r2SCANh gives In4P2AsSb (P3m1) a computed E_g^dir of 0.153 eV.
DFT-r2SCAN predicts that orthorhombic Na2RbH3 (Immm) ([001] axis strained uniaxially by +1.5%) has an average volume per atom of 18.5 Å³/atom.
DFT-r2SCAN predicts that AgCu2AlS4 (I-42m) has a near-Fermi-level density of states (DOS, window half-width ≈ 0.2 eV) of 0.759 states/eV per atom.
r2SCAN+SOC predicts that triclinic PbSnCd2Ge2P2As2 (P1) has a near-Fermi-level density of states (DOS, window half-width ≈ 0.4 eV) of 0.091 states/eV per atom and a mixing enthalpy with respect to P1 CdSnGePAs and P1 CdPbGePAs of 2.825 meV/atom.
DFT-PBEsol predicts that Fr2MoOI5 (I4mm) (-4.5% uniaxial strain along [110], other dimensions held) (remark: not the ground state) has a net magnetization of 0.11 μB/atom.
DFT-r2SCAN predicts that cubic monocalcium silicate perovskite ([001] axis strained uniaxially by +1%) has a computed energy band gap of 4.79 eV.
DFT-PBEsol predicts that tetragonal SnSrK2Te4 (I-42m) ([100] axis strained uniaxially by +1.5%) (remark: doubtful) has a static k value of 11.7.
SevenNet-0+D3(BJ) (machine-learned potential) gives trigonal Sn3HfS3Se5 (P3m1) a formation enthalpy of -0.72 eV per atom.
DFT-PBEsol predicts that tetragonal GaBP2 (P-4m2) ([001] axis strained uniaxially by -0.5%) (remark: without LO-TO splitting) has a highest optical phonon frequency at Γ of 677 cm-1.
AM05 gives rhombohedral ZnCd6Te7 (R3m) a directionally averaged hole effective mass (harmonic mean) of 0.167 m_0.
rVV10 predicts that hexagonal VMoS4 (P-6m2) has a near-Fermi-level density of states (DOS, window half-width ≈ 0.2 eV) of 0.273 states/eV per atom, a spin polarization near E_F of -61.15 % and a largest local spin magnetic moment μ_spin of 0.783 μB.
MS2 gives tetragonal Mg2SeTe (P4/mmm) an effective mass of electrons of 0.25 m_0.